Task: estimate the ωB97M-V/SMD//B3LYP-D4 result for the splitting of the silicon–hydrogen bond of SiH(SiH3)2–H (a cluster mimicking silicon) by HF dissolved in water (no further explicit waters, etchant at 1 mol/L, direct path with no adduct) (remark: this method missed its lab check).
Answer: ΔE_el(separated reactants → reactant complex) -4.2 kJ mol⁻¹, electronic energy of the transition state relative to the separated reactants (Si-F forms, Si-H breaks and H transfer) 138.2 kJ/mol and electronic energy of the product complex relative to the isolated reactants -74.3 kJ mol⁻¹

Task: estimate the ωB97M-V/SMD//B3LYP-D4 result for the aqueous-phase hydrolysis of the Ge-O linkage by H3O⁺ in the Ge(OH)3-OGe(OH)3 cluster representing GeO2 (2 further explicit waters, etchant at 1 mol/L, associative path) (remark: this method missed its lab check; probably too high, as the hydronium must stay beside the bond).
Answer: ΔE_el(separated reactants → reactant complex) -53.5 kJ mol⁻¹, electronic energy of transition state 1 (germanium–oxygen bond formation) referenced to the infinitely separated reactants -38.3 kJ mol⁻¹, electronic energy of the first intermediate (adduct) relative to the separated reactants -39.5 kJ mol⁻¹, electronic energy ΔE of the second TS (transfer of H) measured from the separated reactants -23.5 kJ mol⁻¹, ΔE_el(separated reactants → adduct IM2) -27.6 kJ mol⁻¹ and E_elec of the Ge–O cleavage/H-transfer transition state TS3 relative to the sum of the isolated reactant energies -21.5 kJ mol⁻¹

Q: What does ωB97M-V/SMD//B3LYP-D4 give for H2PO4⁻-mediated Hf–O bond scission in the HfO2 model cluster Hf(OH)3-OHf(OH)3 in water (3 further explicit waters, etchant at 1 mol/L, a path on which the metal first binds the new group) (remark: this method missed its lab check; includes the metal's uptake of water; the metal may hold too few waters; forms with a further bridge, which can be much lower, were left out)?
A: The ΔE_el(separated reactants → reactant complex) is -175.2 kJ mol⁻¹, the electronic energy of the uncleaved intermediate with a new non-water group attached to the metal, relative to the sum of the isolated reactant energies is -220.3 kJ mol⁻¹, the ΔE(TS2, Hf–O cleavage + H transfer) vs. separated reactants is -168.0 kJ mol⁻¹ and the electronic energy of the product complex relative to the isolated reactants is -182.2 kJ mol⁻¹.

Q: What does ωB97M-V/SMD//B3LYP-D4 give for the attack of aqueous HF2⁻ that breaks the Si–Si bond of the Si cluster model SiH3-SiH3 (1 further explicit water, etchant at 1 mol/L, associative path) (remark: this method missed its lab check; with so few waters the separated reactants lie too high, so the etchant seems too reactive)?
A: The ΔE_el(separated reactants → reactant complex) is -11.3 kJ mol⁻¹, the ΔE_elec of the intermediate (adduct) vs. separated reactants is 12.8 kJ mol⁻¹, the TS2 electronic energy relative to the reactant asymptote, Si-Si cleavage with transfer of 2 H is 65.7 kJ mol⁻¹ and the electronic energy of the product complex relative to the isolated reactants is -131.1 kJ mol⁻¹.